First-principles data

| compound | space group | theory | electronic DOS in a window of about ±0.2 eV centered on the Fermi energy [states/eV per atom] |
|---|---|---|---|
| Ti6Ga2N | I4/mmm, tetragonal | BLYP | 1.240 |